When a shorted capacitor of polar (Pca21) ZrO2 (001) between Ti-ended TiN(111) electrodes (8 cation planes thick, rock-salt TiN strained to fit the film, abrupt single-domain model, polarization counted from cubic fluorite, with 1/2 O removed and 1/2 N added for each outermost cation at its top interface, polarized toward the top interface) is calculated with TASK on r²SCAN+rVV10 geometries (remark: not checked against measurements; a band edge is near the Fermi level in r2SCAN+rVV10, so carriers may spill into the film), the electric field in the film perpendicular to the interfaces (positive in the polarisation direction) is -5.3 MV/cm.
When the gas-phase protolysis GeCl4 + CH3SH → GeCl3SCH3 + HCl is calculated with PW6B95-D3(BJ)//ωB97X-D3(BJ) (remark: the same calculation in ωB97M-V missed its lab check on activation energies), the activation enthalpy at 298 K relative to the separated reactants on the singlet surface is 89.1 kJ/mol.
When a Zn atom (neighbours O at 1.91, 1.94 and 2.03 Å; H at 1.65 Å; nearest metal Zn at 2.86 Å; 1.65 Å from the defect) at interstitial H (charge -1; as H on metal; nearest metals Zn at 1.7 Å, Zn at 1.7 Å, Zn at 2.1 Å, Zn at 2.6 Å and In at 3.1 Å) in amorphous In-Zn-O with In:Zn = 1:5 is calculated with HSE06 on r²SCAN geometries (remark: such values missed their lab check; a learned potential made the glass; usually not the lowest form at this charge), the ⁶⁷Zn quadrupolar coupling constant C_Q is -19.0 MHz and the asymmetry parameter of the nuclear quadrupole interaction is 0.60.
We ran harmonic transition-state theory on rev-vdW-DF2 on the bond scission of adsorbed SiHCH₃ that gives CH₃* and SiH* on the Si-terminated (110) surface of Mo₅Si₃ (remark: this method missed its lab check on barriers) and found that its base-10 logarithm of the forward reaction rate constant in s⁻¹ at 200 °C is -3.7, its base-10 logarithm of the forward reaction rate constant in s⁻¹ at 300 °C is -0.9, its base-10 logarithm of the forward reaction rate constant in s⁻¹ at 400 °C is 1.0 and its log10 of the reverse rate coefficient in s⁻¹ per surface site at 300 °C, for unit coverages of the reacting species is 1.4.
We ran rev-vdW-DF2 on the reaction Ti(CH3)2Cp2(g) + 16 SiH2I2(g) → TiSi2(s) + 2 SiI4(g) + 12 SiI2(g) + 12 CH4(g) (remark: this method missed its lab check, putting depositions too far uphill) and found that its electronic energy of reaction is 1.45 eV, its thermodynamic driving force as ΔG of reaction at 200 °C, each gas at 1 bar is -3.24 eV, its thermodynamic driving force as ΔG of reaction at 300 °C, each gas at 1 bar is -4.50 eV and its thermodynamic driving force as ΔG of reaction at 400 °C, each gas at 1 bar is -5.74 eV.
When aluminum substituting for gallium together with added fluorine near the amorphous HfO₂/amorphous InGaZnO₄ interface (6.4 Å into the amorphous InGaZnO4 from interface 1) is calculated with HSE06 (remark: one site in one model; not checked against measurements), the E_bind (> 0 if bound) relative to interstitial F 5.0 Å into amorphous InGaZnO₄, E_F at VBM (a-InGaZnO₄) is 0.25 eV, the E_b (positive if bound) vs. interstitial F 5.0 Å into amorphous InGaZnO₄, E_F at mid-gap of amorphous InGaZnO₄ is 0.25 eV and the energy to release F to an interstitial site 5.0 Å into amorphous InGaZnO₄, Fermi level at the CBM of amorphous InGaZnO₄ is 0.25 eV.
We ran RPBE at r²SCAN's lattice on the (Si_{Hf} + Si_{Hf}) complex in HfZrO₄ in #7 (polar orthorhombic phase, Hf and Zr in alternate (001) planes, charge 0, C1 symmetry, local vibrational mode: the 3rd highest of 3 found about its light atoms, mostly of atoms other than the defect's Si and Si) (remark: its lab check passed, but had no case like this; may lie within the host's longitudinal optical band) and found that its harmonic frequency calculated in the 96-atom host supercell with one k-point is 789 cm⁻¹.
We ran r²SCAN+rVV10 on the reaction NH3(g) + CH3* → NH2* + CH4(g) (exchange with a surface group; the molecule's H atom bonds to the surface group's C atom, and the rest of the molecule stays on the surface) at a surface Sc atom next to N on GaN (101̄0) surface, otherwise clean (a neighbouring N bears H, 1.32 nm² cell) and found that its d(H–C) at the TS (bond formed) is 1.46 angstrom, its TS bond length of the N–H bond that is cleaved is 1.32 angstrom, its TS bond length of the Sc–C bond that is cleaved is 2.31 angstrom and its lower bound on the imaginary frequency of the transition state is 1225 cm⁻¹.
We ran r²SCAN on HSE06 geometries on the (Li_{Mg} + Li_{Mg}) complex in periclase (MgO) (charge -1, spin 1/2, about C2v symmetry, nucleus: Mg with 6 O at 2.07 to 2.13 Å, 2.13 Å from the atom with the most spin, mean of 2 alike) (remark: HSE06, which gave the structure, may spread the hole too far) and found that its e²qQ/h for ²⁵Mg is 2.06 MHz and its N↑ − N↓ in the atom's Voronoi cell is -0.005 electrons.
We ran rev-vdW-DF2 on the dissociation of adsorbed HCOOH into HCOO* and H* on Ru(0001) bearing 1.3 1,5-cyclooctadiene per nm² (1.59 nm² cell, cod: 1,5-cyclooctadiene) (remark: this method missed its lab check on clean surfaces' barriers; any barrier to entering the layer is left out) and found that its apparent activation energy relative to the gas-phase reactant is -0.57 eV.
We ran PBEsol with spin-orbit coupling on monolayer GaInSe₂Te in the α-In₂Se₃ structure (bottom to top: Se-Ga-Te-In-Se) (the polar form is the one with its fourfold metal below, in the reversed form with its fourfold metal above, on the polar form's lattice) (remark: not checked against measurements) and found that its calculated bandgap energy is 0.03 eV.
When the reaction Si(CH3)2(N(C(CH3)(NCH(CH3)2))(CH(CH3)2))* → iPr-amd* + Si(CH3)2* on Co(0001) (iPr-amd: N,N'-diisopropylacetamidinate) is calculated with rev-vdW-DF2, the N-Si bond length in the transition state (breaking bond) is 2.62 angstrom, the modulus of the imaginary harmonic frequency of the transition structure on a rigid slab is 165 cm⁻¹, the q_ads(TS), net Bader charge is -0.22 e and the zero-point energy correction to the forward activation energy is -0.05 eV.
We ran r2SCAN on HfO2 in Pca21 (polar orthorhombic structure, axes b < c < a, in tension along [010], other stresses relaxed) and found that its elastic modulus E in the small-strain limit is 345 GPa.
When Al on In's site next to Mo on In's site in bixbyite In2O3 in Ia-3 (charge +1, spin 1, on the In site with 6 O at a mean 2.18 Å and the In site with 6 O at a mean 2.19 Å, about C1 symmetry, nucleus: Al with 6 O at 1.94 to 2.15 Å, part of the defect, 3.3 Å from the atom with the most spin) is calculated with PBEsol on HSE06 geometries (remark: not a gapped ground state in this method; the isotropic part lacks core polarization), the a_iso(²⁷Al) is 18.4 MHz and the b(²⁷Al) = (A_∥ − A_iso)/2 is 0.78 MHz.
When the point defect Ge_{N} in Ti₂CN in #141 (an ordered alloy) is calculated with RPBE on r²SCAN geometries (remark: not checked against measurements), the dissolution energy of Ge with bulk Ge and N₂ as reference states is 5.70 eV.
We ran r²SCAN+rVV10 on the reaction O-SnBr3* + H2O → O-SnBr2(OH)* + HBr (co-reactant's ligand exchange; following O-H* + SnBr4 → O-SnBr3* + HBr; the grafted Sn is bonded to one O and one OH of the surface) on hydroxylated rutile SnO₂ (110) surface with terminal and bridging OH densities of 4.7 and 4.7 nm⁻² respectively (1.29 nm² cell) (remark: not checked against measurements; sensitive to the slab's thickness) and found that its precursor-state adsorption energy before reaction (negative = bound) is -0.71 eV, its reaction energy ΔE, separated reactants → separated products is 0.46 eV, its energy of the adsorbed products relative to the separated reactants, before desorption is 0.15 eV and its desorption energy of the gas-phase product is 0.31 eV.